First-principles data

TiRhCu4 (space group F-43m); WC; electronic density of states near the Fermi level (within about 0.4 eV) 0.643 states/eV per atom
Mg2MoPd9 (space group P4/mmm), neutral Pd vacancy (site 3 of 4), 48-atom cell; DFT (r2SCAN); electronic density of states near the Fermi level (within about 0.4 eV) 0.707 states/eV per atom